TiPtSi [F-43m], at 2 GPa; PET-OMAD-S (machine-learned potential); V/N 16.4 Å^3/atom
ordered Sn$_{0.2}$Ge$_{0.8}$ [Imma], +2.4% biaxial strain parallel to (100), zero out-of-plane strain; PET-OMat-S (machine-learned potential); lowest zone-center optical phonon frequency (negative if imaginary) 46.56 cm^-1
RbVBr6 [C2/m]; HSE06 (remark: doubtful); conduction-band effective mass 1.76 mₑ
Si$_5$C [P3m1], P = 2 GPa; PBEsol; lowest zone-center optical phonon frequency (negative if imaginary) 92.27 cm^-1